r2SCAN+U gives Mn₅Nb(PO₄)₆ [P1, No. 1] a hull distance of 39 meV per atom and a theoretical density of 3.45 g/cm3.